With r2SCAN, we obtain for Li2Ba2Mg2Al2GeSiN8 (space group C2, #5) a shear modulus of 72 GPa and a Young's modulus of 179 GPa.
With r2SCAN, we obtain for Zn23GaCr7TaN32 (space group Cm) a shear modulus of 69 GPa and a Young's modulus of 182 GPa.
Calculations on BaHg3ZnTe5 (space group P213) with r2SCAN yield a shear modulus of 10 GPa and a Young's modulus of 25 GPa.
Calculations on Mg8Hg3MoSbTe11 (space group P1) with r2SCAN+rVV10 yield a shear modulus of 11 GPa and a Young's modulus of 30 GPa.